Computed values

Calculations on the (1 0 0) face of Mg3RuC4 (No. 71) (t_film = 6.8 Å) with r2SCAN+D3(BJ) yield a density of states within about 0.2 eV of the Fermi energy of 0.364 states/eV per atom.
With r²SCAN, we obtain for the (1 0 0) face of Si3GeSn2 (No. 44) (H-passivated thin film, t = 8.2 Å) an electron affinity χ of 3.5 eV.
With GGA-PBE, we obtain for the (0 1 0) face of ZrTi3N4 (No. 12) (t_film = 6.1 Å) a work function Φ of 2.8 eV.
Calculations on O substituting for C in Ge7C (P-43m) (1 in 4) with GGA-PBE yield a ΔE_sub of -2.3 eV.
Calculations on the (0 1 0) face of MgCd2S3 (No. 44) (t_film = 18.4 Å) with HSE06@PBE yield a theoretical minimum direct band gap of 2.829 eV.
With GGA-PBEsol, we obtain for TiVCo2Si2 (No. 11) (remark: doubtful: it includes the strain energy of another functional's geometry) an E_form of -0.8 eV/atom.
Calculations on a neutral O vacancy (4-fold site) in ZrO2 (Pca21) (24-atom cell, O-rich) with GGA-PBEsol yield an E_f of 6.0 eV.
With GGA-PBEsol, we obtain for a substitutional vanadium impurity at the Mo site (site 1 of 3) in Mo3ReS8 (No. 25) (1 of 6 replaced) (remark: doubtful: it includes the strain energy of another functional's geometry) a ΔE_sub of -0.5 eV.
With PET-OMat-S (machine-learned potential), we obtain for Ge_W^0 in W2MoGeSi5 (No. 42) (27-site supercell, all Δμ = 0 relative to the elemental phases) an E_f of 4.5 eV.
With PBE+D3(BJ), we obtain for In substituting for Ge (site 1 of 2) in MgZnGe2O6 (R3) (1 in 8) a total magnetic moment per cell of 1 Bohr magnetons and a largest local spin magnetic moment μ_spin of 0.093 Bohr magnetons.
With GGA-PBE, we obtain for the (1 1 0) face of ZrVMnOs (No. 216) (t_film = 6.6 Å) (remark: doubtful) a work function Φ of 4.4 eV.
With LDA, we obtain for H_i^0 in hcp aluminum (48-site supercell, all Δμ = 0 relative to the elemental phases) (remark: doubtful: it includes the strain energy of another functional's geometry) an E_f of 0.4 eV.
Calculations on the (1 0 0) face of Ba4Sr (No. 87) (t_film = 16.2 Å) with r²SCAN yield a work function Φ of 2.3 eV.
With GGA-PBEsol, we obtain for Br_S (site 1 of 3) in Rb2GeS3 (No. 12) (Br doping level: 16.7%) a total magnetic moment per cell of 1 Bohr magnetons and a largest local spin magnetic moment μ_spin of 0.162 Bohr magnetons.
Calculations on the (0 0 1) face of CrNb2CN2 (No. 71) (t_film = 13.8 Å) with GGA-PBEsol yield a work function Φ of 3.5 eV.
With LDA, we obtain for the (1 0 0) face of zirconium silicon sulfide (No. 129) (t_film = 7.0 Å) a mean NN distance of 2.491 angstrom, a height difference between the highest and lowest nuclei in the film of 5.699 angstrom and a minimum distance between any two atoms of 2.416 angstrom.
Calculations on In3Al3AsP2Bi3 (No. 8) with GGA-PBE yield an average nearest-neighbor distance around As (CN = 4) of 2.664 angstrom and an average nearest-neighbor distance around P (CN = 4) of 2.581 angstrom.
Calculations on a sheet of indium monoselenide (No. 160) (layer count 1) with r2SCAN+rVV10 yield an ionization potential (IP) of 6.3 eV.
Calculations on a neutral Te-on-Zn antisite (site 2 of 2) in MgZnTe2 (R3m) (32-atom cell) with GGA-PBEsol yield a theoretical maximum bandgap in the neighbourhood of the Fermi energy of 0.425 eV and a theoretical energy of the lowest unoccupied state relative to the highest occupied state of 0.425 eV.
Calculations on SnSi5Ge6 (No. 157) with GGA-PBE yield an a of 6.947 angstrom and a c-axis length of 6.612 angstrom.
Calculations on a sheet of HfTiAs2Br2 (Pm) (2 layers) with r²SCAN (remark: doubtful) yield an electron affinity χ of 3.7 eV.
Calculations on L12 PdPt3 with LAK yield a V/N of 16 Å^3/atom.
With GGA-PBE, we obtain for YScAl2N4 (No. 47) a CBM effective mass of 0.24 m_e.
With GGA-PBE, we obtain for the (1 1 1) face of ruthenium (No. 225) (t_film = 11.0 Å) a density of states within about 0.2 eV of the Fermi energy of 1.305 states/eV per atom.